Computed values

orthorhombic PbSnSeS (Pmm2) ((100) plane strained biaxially by +3%) was studied in BEEF-vdW, where its volume equals 30 Å³/atom.